DFT results

When the (010) facet of LiGa$_{6}$Si (Cmc2$_{1}$) is calculated with r2SCAN+rVV10, the work function is 4.8 eV. We ran DFT-r2SCAN on the (111) surface of Mg2CoGaGe2 (P-4m2) (no spin) and found that its work function is 4.2 eV.